| formula | space group | system | theory | remark | E_surf [J/m^2] |
|---|---|---|---|---|---|
| (11-20) InBP2 surface | P3m1, No. 156 | 7.2 Å thick layer | PET-OMat-S (machine-learned potential) | - | 0.0 |
| (101) LaRu2Sb2 surface | I4/mmm, No. 139 | 4.1 Å thick layer | r²SCAN | - | 1.1 |
| Mg2Sn2GeO8 | C2/m | (100) surface, 10.0 Å film | r²SCAN | - | 0.8 |
| (100) Nb2CuSi2 surface | Immm, No. 71 | 7.3 Å thick layer | WC | doubtful: it includes the strain energy of another functional's geometry | 2.7 |
| (10-10) TiPdIn surface | P-62m, No. 189 | 4.4 Å thick layer | GGA-PBEsol | - | 1.5 |
| (110) MgScRhPd surface | F-43m, No. 216 | 6.7 Å thick layer | optB86b-vdW | doubtful: it includes the strain energy of another functional's geometry | 1.6 |
| (10-10) ScTiNi surface | P-62m, No. 189 | 9.1 Å thick layer | r²SCAN | doubtful: it includes the strain energy of another functional's geometry | 2.1 |
| (110) VWCr2 surface | Fm-3m, No. 225 | 6.2 Å thick layer | r²SCAN | - | 3.5 |
| (110) RhNi3Al4 surface | P4/mmm, No. 123 | 10.2 Å thick layer | WC | doubtful: it includes the strain energy of another functional's geometry | 1.8 |
| (110) Ag8In3 surface | C2/m, No. 12 | 3.7 Å thick layer | LDA | doubtful: it includes the strain energy of another functional's geometry | 1.1 |
| (001) Ti2Mo surface | I4/mmm, No. 139 | 4.7 Å thick layer | PET-OMAD-S (machine-learned potential) | - | 1.4 |
| (100) Ta3W2Mo3 surface | Immm, No. 71 | 8.0 Å thick layer | HSE | doubtful: it includes the strain energy of another functional's geometry | 3.8 |